LaTa2Ir2 (I4/mmm, no. 139) was studied in hybrid DFT (HSE06), where its ΔHf equals -0.74 eV/atom.
FeGa (R-3m) was studied in DFT (r2SCAN), where its ΔHf equals -0.11 eV/atom.
A 2D slab of HfTi2Se6 (P-31m, no. 162) (1-layer slab) was studied in HSE06+D3(BJ) (remark: doubtful: it includes the strain energy of another functional's geometry), where its ΔHf equals -1.18 eV/atom.
Cu4P4As7N (P1, no. 1) was studied in DFT (PBEsol), where its ΔHf equals 0.11 eV/atom.
Ba4Pd4LiAg3Zn4 (R3m, no. 160) was studied in AM05, where its ΔHf equals -0.35 eV/atom.
Within DFT (PBEsol), HfPdSi (P-62m, no. 189) is found to have a ΔHf of -0.98 eV/atom.
RhGe4 (P3_121, no. 152) was studied in hybrid DFT (HSE06) (remark: doubtful: it includes the strain energy of another functional's geometry), where its ΔHf equals -0.24 eV/atom.
CuAlSSe (Cc) was studied in DFT (r2SCAN), where its ΔHf equals -0.87 eV/atom.
Within DFT (r2SCAN), Rb3K2LiBi2 (R-3m) is found to have a ΔHf of -0.52 eV/atom.
Within DFT (r2SCAN), Ta8Pt (Fmmm, no. 69) is found to have a ΔHf of -0.16 eV/atom.
Within DFT (PBEsol), Y2Ni2Al3Ga (Cm, no. 8) is found to have a ΔHf of -0.67 eV/atom.
Cu3HgCo4S8 (R-3m, no. 166) was studied in PET-OMat-S (machine-learned potential), where its ΔHf equals -0.29 eV/atom.